NbCu2Al (space group P4/mmm) by MACE-MPA-0 (machine-learned potential) → bulk modulus 144 GPa
Ba2SnPbO6 (space group P4/mmm), 1/1 superlattice by DFT-LDA (remark: doubtful: it includes the strain energy of another functional's geometry) → energy of formation -2.36 eV per atom